Simulation summary

Calculations on Pd₁₀MoTa [C2/m, no. 12] with r²SCAN yield a mean distance from the Mo site to its 12 nearest neighbours of 2.740 Å.
Calculations on VMoSi₂ [P2/m, no. 10] with r²SCAN yield a mean distance from the Mo site to its 12 nearest neighbours of 2.723 Å.